DFT results

We ran rVV10 on Sn2ZrF8 (space group C2/m, monoclinic) and found that its average volume per atom is 17.1 Å³/atom.
We ran OFR2 on Ti7Ir (space group Pm-3) and found that its DOS within ~0.2 eV of E_F is 1.881 states/eV per atom.